{"compound": "Pt3Te2Se2S2", "space_group": "P1", "method": "DFT (PBEsol)", "theoretical density [g/cc]": 9.662, "mean nearest-neighbour (NN) spacing [Å]": 2.505, "length of lattice vector a [Å]": 6.160, "unit-cell edge length b [Å]": 6.170, "unit cell dimension c [Å]": 6.197, "mean interatomic distance between selenium and its 3 nearest neighbouring atoms [Å]": 2.528}